DFT results

BiSO in I4/mmm, tetragonal, (100) surface plane, film thickness 3.9 Å; r2SCAN+D3(BJ)-ATM; CBM depth below vacuum: 3.36 eV
wolframite-type MgMoO4 in P2/c, monoclinic, (001) surface plane, film thickness 4.9 Å; r2SCAN meta-GGA; CBM depth below vacuum: 3.89 eV